compound, system, theory, remark, result
silicon, "carbon interstitial next to the nitrogen interstitial (C_i–N_i), μ_tot(q = 0) = 1 μB, μ_tot(q = -1) = 0 μB", DD-r2SCAN, such values missed their lab check, "relaxation energy (charge 0, from the geometry of charge -1) 0.09 eV; Huang Rhys factor (charge 0, from the geometry of charge -1) 2.4; effective phonon energy (charge 0, along the 0/-1 configuration coordinate) 37 meV; relaxation energy (charge -1, from the geometry of charge 0) 0.09 eV; Huang Rhys factor (charge -1, from the geometry of charge 0) 2.3; effective phonon energy (charge -1, along the 0/-1 configuration coordinate) 38 meV"
indium antimonide, "substitutional lead impurity at the indium site (PbIn), Δμ_i = 0 for all elements, relative to the elemental phases", rev-vdW-DF2 with HSE06 band edges, an unsure finite-size correction; not checked against measurements, formation energy with Fermi level in mid gap 0.68 eV; most stable charge with Fermi level in mid gap 1 e
non-crystalline In-Zn oxide of metal composition In:Zn = 5:1, "Zn atom (neighbours O at 1.98, 1.98 and 2.05 Å; H at 1.63 Å; nearest metal In at 3.16 Å; 1.63 Å from the defect) at an O vacancy holding two H (charge +2; as one H on metal and a hydroxyl; the missing O was bonded to 2 In and 1 Zn; nearest metals Zn at 1.9 Å, In at 2.3 Å, In at 2.5 Å, Zn at 2.7 Å and In at 3.4 Å)", r2SCAN, "not checked against measurements; a learned potential made the glass; without the cell's charged background, about 0.2 eV higher per unit of positive charge; with the core hole its sign may differ", initial-state Zn 1s binding-energy shift (relative to its element's mean in the defect-free film) 0.68 eV; initial-state Zn 1s binding-energy shift (relative to the same atom without the defect) 0.76 eV
bare Ir(111), "band of the skeletal bend at N bonded to two C and two Ir (mixed with the rock of CH3 bonded to N; the highest in wavenumber of 3 such; one mode per cell) at the reacting site before the step SiMe3* → SiMe2* + Me* (earlier: SiMe3(NMe2) dissociates at its bond to NMe2), 1.0 nm² cell", PBEsol, such values missed their lab check in r2SCAN+rVV10, harmonic wavenumber 513 cm-1
amorphous Si3N4 with 4.3 NH2 and 4.3 NH per nm², "band of the antisymmetric N-H stretch of NH2 bonded to Si (the lower in wavenumber of 2 such; one mode per cell) at the reacting site before the step N-H* + SiMe3(NMe2) → N-SiMe3* + HNMe2, 1.2 nm² cell", rev-vdW-DF2, "one small patch, and a learned potential made the glass", mean length of the stretching bonds 1.024 Å
amorphous In-Ga oxide (In:Ga = 1:2), "12 non-hydroxyl O atoms (those within 4 Å of the defect) at interstitial H (charge +1; as a hydroxyl; nearest metals Ga at 2.4 Å, Ga at 2.4 Å, Ga at 3.0 Å, Ga at 3.1 Å and In at 3.4 Å)", r2SCAN, "not checked against measurements; a learned potential made the glass; without the cell's charged background, about 0.2 eV higher per unit of positive charge", mean initial-state O 1s binding-energy shift (relative to the same atoms without the defect) 0.16 eV
otherwise H-passivated 4H-SiC(0001) surface with bilayer-high steps, "reaction H(g) + NH2* → NH* + H2(g) (abstraction by a radical) at a surface C atom at a step's edge, co-adsorbed H on an adjacent C, slab supercell with 2.62 nm² surface area per side", transition-state theory on ωB97M-V//r2SCAN+rVV10, r2SCAN+rVV10 missed its lab check on barriers, "log10 of the rate of crossing the barrier in s⁻¹ (from the gas at 1 Torr, per free site, 1100 °C) 4.3; log10 of the rate of crossing the barrier in s⁻¹ (from the gas at 1 Torr, per free site, 1350 °C) 4.5; log10 of the rate of crossing the barrier in s⁻¹ (from the gas at 1 Torr, per free site, 1600 °C) 4.6"
hydroxylated (101) face of α-cristobalite SiO2 with 4.9 OH nm⁻² present as single silanols, "gain peak (mostly the O-H stretch of OH bonded to Si; the lower in wavenumber of 2 such) in the infrared difference spectrum (after less before, reacting groups only, field normal to the surface, 20 cm-1 line width) of the step O-HfCl3* + Me2NNH2 → O-HfCl2(NHNMe2)* + HCl (earlier: HfCl4 binds at O-H and loses Cl as HCl), lateral cell size 1.6 nm²", r2SCAN+rVV10, not checked against measurements; the product may have lower forms, "infrared intensity gained (per cell, as that of one line of the same height) 22 km/mol"
the reaction CH3CH(CH3)OH* → CH3C(CH3)OH* + H* on Ru(0001) precovered with 5.9 CH3 per nm², 1.02 nm² cell, RPBE//rev-vdW-DF2, "the reactant is unbound in this method, so this means little", activation barrier from the adsorbed reactant 1.74 eV
isolated Ru adatom at a close-packed step edge of Pd(100), -, transition-state theory on PBEsol, "the same calculation in r2SCAN+rVV10 missed its lab check on barriers; the adatom is metastable, as it's lower once it enters or rearranges the surface", rate per path of hopping on the terrace (25 °C) 2.9e-08 s⁻¹; rate per path of hopping on the terrace (100 °C) 0.00031 s⁻¹; rate per path of hopping on the terrace (250 °C) 12 s⁻¹; rate per path of hopping on the terrace (400 °C) 4200 s⁻¹
m-hafnium oxide, "substitutional aluminum impurity at the hafnium site next to a substitutional tungsten impurity at the hafnium site (AlHf–WHf), charge -2, spin 3/2, about C1 symmetry, nucleus: O with 3 Hf at 2.14 to 2.27 Å and 1 W at 2.20 Å, 2.2 Å from the atom with the most spin", HSE06, -, isotropic ¹⁷O hyperfine coupling a -2.43 MHz; axial ¹⁷O hyperfine coupling b (A∥ = a + 2b) 1.72 MHz; quadrupole coupling eQVzz/h of ¹⁷O -1.07 MHz; field-gradient asymmetry η 0.67; net spin on the atom (in its Voronoi cell) 0.086 electrons; net s spin on the atom (in its PAW sphere) 0.001 electrons
non-crystalline In-Ga oxide of metal composition In:Ga = 3:1, "In atom (bonded to 6 O; to 7 O without the defect; 2.74 Å from the defect) at an O vacancy (charge 0; the missing O was bonded to 4 In; nearest metals In at 1.7 Å, In at 2.3 Å, In at 2.6 Å, In at 2.7 Å and Ga at 2.9 Å)", HSE06 on r2SCAN geometries, "such values missed their lab check, which had only other elements; a learned potential made the glass; it may ionize in a larger cell", quadrupole coupling C_Q of ¹¹⁵In 146 MHz